DFT results

HfZrNbN2 in R3m by PBEsol -> density of states within about 0.4 eV of the Fermi level 0.368 states/eV per atom, shear modulus (Hill average) 132.7 GPa, Young's modulus (Hill average) 335.9 GPa, elastic constant C11 427.6 GPa, elastic constant C12 125.5 GPa, elastic constant C13 158.6 GPa
SnGeTe3 in Ima2 by MACE-MPA-0 (machine-learned potential) (remark: doubtful: it relaxed to a cell whose proportions differ from the given one's by over 8%; without LO-TO splitting) -> top optical phonon 172 cm⁻¹
La2Zn2In in P4/mbm, (100) surface, thickness t = 14.4 Å by r2SCAN -> work function 2.74 eV
Hf3Zr2CN4 in I4/mmm by r2SCAN+SOC (remark: doubtful) -> density of states within about 0.4 eV of the Fermi level 0.255 states/eV per atom
Ru4Ir5 in I4/mmm, neutral Ru vacancy, 27-atom cell by PBEsol -> density of states within about 0.4 eV of the Fermi level 1.005 states/eV per atom
Ba4Bi2O in P21/m, neutral interstitial copper atom, 28-atom cell, μi = μi(pure element) by optB88-vdW (remark: doubtful: it includes the strain energy of another functional's geometry) -> defect formation energy 1.46 eV
Pt2Al3, slab cut parallel to the (11-20) plane, thickness t ≈ 8 Å by PBEsol -> lattice constant a 5.194 Å, lattice constant b 7.290 Å, mean distance to the nearest neighbour 2.504 Å, height between the outermost atoms 6.343 Å
Cd5S3Te2 in R3m, (11-20) surface, 4.3 Å film by HISS (remark: doubtful: it includes the strain energy of another functional's geometry) -> surface energy 0.24 J/m²
PtNi2Ga in I-4m2 by LDA -> density of states within about 0.2 eV of the Fermi level 1.250 states/eV per atom, mean Fermi velocity 2.156 10⁵ m/s
Ba3SnN in Pm-3m, germanium on the tin site, substituted fraction x = 1/8 by PBEsol -> substitution energy 0.69 eV
Fe2Pd3Ni in C2/m by PBEsol -> shortest distance between two atoms 2.597 Å
Al3In3P2As3Sb in Pmm2 by r2SCAN -> mean electron mass 0.11 electron masses